DD-RSH-CAM gives ordered Al0.5In0.25Ga0.25Te0.25Se0.25S0.5 (space group Pm, no. 6) a computed VBM–CBM gap of 2.44 eV.
SevenNet-l3i5 (machine-learned potential) gives Ge substituting for Si (Ge_{Si}) in Co3Si (space group Fm-3m, no. 225) (1/8 substitution) an energy of substitution of 0.69 eV.
HSEsol gives a neutral La vacancy (site 2 of 2) in La3Y12Sc (space group P4/mmm) (32-atom cell) a mean density of states in a window of roughly ±0.4 eV centred on EF of 1.371 states/eV per atom.
HISS predicts that Cr substituting for W (Cr_{W}) in WZn6 (space group Fm-3m, no. 225) (1/4 substitution) (remark: doubtful) has a mean density of states in a window of roughly ±0.4 eV centred on EF of 0.216 states/eV per atom and a total magnetic moment per cell of 2.38 μ_B.
r2SCAN+rVV10 predicts that TaMn4Al3 (space group P4/mmm, no. 123) has an atomic volume of 14.3 Å3/atom.
PBEsol gives V4AuSiC2 (space group P-6m2, no. 187) an elastic stiffness coefficient c33 of 352.9 GPa, an elastic stiffness coefficient c44 of 105.8 GPa, a ν (Hill average) of 0.295, a longitudinal sound velocity vl (polycrystalline) of 6.596 km s⁻¹, a polycrystalline shear wave velocity of 3.555 km s⁻¹ and a ΘD (elastic) of 521.9 K.
BEEF-vdW gives P substituting for Se (P_{Se}) (site 2 of 3) in Mg2Pb5S4Se3 (space group Cm, no. 8) (1/9 substitution) a computed width of the largest electronic gap close to EF of 0.523 eV and a computed E_LUMO − E_HOMO of 0.000 eV.
vdW-DF3-opt1 predicts that Sc4Si2TeSe (space group P2/m) has a computed VBM–CBM gap of 0.00 eV.
PBEsol gives Ge substituting for Ni (Ge_{Ni}) (next to 4 Mn, 4 Ni and 4 Pt) in Mn2FePt3Ni6 (space group P4/mmm, no. 123) (1/24 substitution) an a-axis lattice constant of 3.707 angstrom, a length of lattice vector c of 10.64 angstrom, an average nearest-neighbor distance at the 12-coordinate dopant site of 2.617 angstrom and a relative change in volume per atom of 0.534 %.
MACE-MPA-0 (machine-learned potential) predicts that K2AgAuTe2 (space group P-6m2, no. 187) has a compression modulus of 23 GPa.
HSE06 predicts that the (100) surface of Ag2Al (space group P4/nmm) (7.1 Å film) (remark: doubtful: it includes the strain energy of another functional's geometry) has a surface energy per unit area of 0.91 J m⁻².
r2SCAN+D3(BJ) predicts that an isolated sheet of GaGeSe (space group R-3m, no. 166) (1L nanosheet) has a computed VBM–CBM gap of 1.05 eV.
r2SCAN0 predicts that Cd3S2Se (space group Pmn2_1, no. 31) has a computed width of the largest electronic gap close to EF of 2.666 eV and a computed E_LUMO − E_HOMO of 2.666 eV.
PBEsol+SOC gives LaCo4B (space group P6/mmm, no. 191) a mean density of states in a window of roughly ±0.4 eV centred on EF of 1.161 states/eV per atom, a maximum atom-resolved spin moment of 1.553 μ_B and a maximum on-site orbital magnetic moment (absolute value) of 0.122 μ_B.
vdW-DF-C09 predicts that Cd substituting for Sr in Sr2CuO3 (space group Immm) (1 in 10) (remark: doubtful: it includes the strain energy of another functional's geometry) has an energy of substitution of 4.41 eV.
HSE06 predicts that a neutral Te-on-Pb antisite (Te_{Pb}) (next to 1 Se and 5 Te) in Pb4Cd3SeTe6 (space group P-1, no. 2) (28-atom supercell, elemental reference states) (remark: doubtful: it includes the strain energy of another functional's geometry) has an energy of formation of 1.37 eV.
MACE-MPA-0 (machine-learned potential) predicts that Hf6Fe5Co (space group Immm, no. 71) has a shear modulus (VRH average) of 82.05 GPa, an E_VRH of 207.4 GPa, a ν (Hill average) of 0.264, a longitudinal sound velocity vl (polycrystalline) of 4.497 km s⁻¹, a polycrystalline shear wave velocity of 2.547 km s⁻¹ and a ΘD (elastic) of 338.8 K.
HSE06 gives a (1 0 0)-oriented Co3Ga2Ge2 surface (space group Immm, no. 71) (film thickness 5.8 Å) a computed VBM–CBM gap of 0.00 eV.
SG4 predicts that a neutral W vacancy (next to 3 Mo, 3 Ta and 2 W) in Ta4W3Mo4 (space group C2/m) (44-atom cell, from the pure elements) (remark: doubtful: it includes the strain energy of another functional's geometry) has an energy of formation of 4.37 eV.
PBEsol gives a sheet of InTe an electron affinity (EA) of 3.94 eV.
PBEsol gives Na3TeF (space group Pm-3m, no. 221) a shear modulus (VRH average) of 21.53 GPa, an E_VRH of 52.61 GPa, an elastic stiffness coefficient c11 of 61.31 GPa, an elastic stiffness coefficient c12 of 16.60 GPa, an elastic stiffness coefficient c44 of 21.00 GPa and a ν (Hill average) of 0.222.
r2SCAN+D4 gives a (0 1 0)-oriented ordered Mg0.25Zn0.75S0.25Se0.75 surface (space group Cm, no. 8) (film thickness 4.0 Å) an IP of 6.41 eV.
PBE0 gives Mg2CdZnO4 (space group P4/mmm) a computed width of the largest electronic gap close to EF of 2.880 eV and a computed E_LUMO − E_HOMO of 2.880 eV.
HISS predicts that a film, in (100) orientation, of IrNi4 (approx. thickness: 8 Å, orientation: {310} (parent cubic basis), substitution: Fe for outermost Ni) has a computed VBM–CBM gap of 0.00 eV.